DFT results

Formula; Symmetry; System; Functional; Remark; Formation energy [eV per atom]
gallium sulfide (GaS2); P-1; 2D sheet, 1 layer; rSCAN; doubtful: it includes the strain energy of another functional's geometry; -0.56